InAl$_{2}$B$_{2}$As$_{5}$ (space group C2, monoclinic) (Cm ordering, 53% unlike pairs) was studied in PBEsol, where its E − E(Cm order, 37% unlike pairs) equals -8.531 meV/atom. MgCd$_{3}$ZnS$_{3}$Se$_{2}$ (space group P1, triclinic) (P1 ordering, 47% unlike pairs) was studied in r2SCAN+SOC (remark: doubtful: it includes the strain energy of another functional's geometry), where its E − E(Cm order, 37% unlike pairs) equals -11.08 meV/atom.